Simulation summary

## ordered Ag$_3$Ta$_{0.5}$Nb$_{0.5}$S$_4$ (space group #115)
LDA results
remark: doubtful: it includes the strain energy of another functional's geometry
ΔE$_f$: -0.49 eV atom⁻¹

## Ni$_2$Pt$_2$CoRu$_3$ (space group #47)
PET-OMat-S (machine-learned potential) results
ΔE$_f$: 0.08 eV atom⁻¹

## GaCoVRu (space group #216)
MACE-MPA-0 (machine-learned potential) results
ΔE$_f$: -0.37 eV atom⁻¹

## cubic GeS (space group #225)
r2SCAN+rVV10 results
ΔE$_f$: -0.23 eV atom⁻¹
observed: GeS (orthorhombic, Pnma): formation enthalpy = -69 kJ/mol